Crystal; Space group; System; Theory; Remark; Residual resistivity per at.% of excess Ti (dilute limit, with Ti on Al's site as the compensating defect, at the 2b Al site) [μΩ cm]
orthorhombic Al₂Ti; Cmmm, No. 65; in the setting with a < b; RPBE + defect scattering theory; "not checked against measurements; it's magnetic in only some functionals"; 32.1